Computed values

DFT (r2SCAN) run on fergusonite TaErO4 in C2/c finished: effective mass of electrons = 1.60 mₑ
DFT (r2SCAN) run on monoclinic LuTlP2S6 in P21 finished: effective mass of electrons = 1.40 mₑ